Computed values

interstitial O in the subsurface of Al-terminated Al<sub>3</sub>Ti(110) (the most weakly bound atom of an adsorbed layer of 5.7 O atoms/nm² (4 per cell), with the others left on the surface, most stable site 2.15 to 4.3 Å deep) was studied in r2SCAN+rVV10 on rescaled rev-vdW-DF2 geometries (remark: the same calculation in rev-vdW-DF2 missed its lab check on pure metals; reference state: metastable, as a structure with another adatom moved lies lower), where its energy with respect to surface-adsorbed O equals 1.64 eV.
interstitial oxygen just below the aluminum-terminated (001) surface of θ-phase CuAl<sub>2</sub> (the most weakly bound atom of an adsorbed layer of 9.6 O atoms/nm² (7 per cell), with the others left on the surface, most stable site 2.15 to 5 Å deep) was studied in RPBE on rescaled rev-vdW-DF2 geometries (remark: the same calculation in rev-vdW-DF2 missed its lab check on pure metals; the layer reconstructs the surface, and other reconstructions may be lower; a whole plane shifted sideways, so it may depend on the slab's size), where its energy with respect to surface-adsorbed O equals 0.38 eV.